We ran TASK on a Si dangling bond (backed by two N and one O) with Sb in place of the Si near the interface of SiO2 on Si3N4 (a-Si$_3$N$_4$ side of interface 2, d = 0.7 Å) (remark: one site in one model; the same calculation in HSE06 missed its lab check) and found that its thermodynamic charge-state transition energy (0/-1) measured from the valence band top of amorphous Si$_3$N$_4$ is 2.48 eV and its thermodynamic charge-state transition energy (-1/-2) measured from the valence band top of amorphous Si$_3$N$_4$ is 3.17 eV.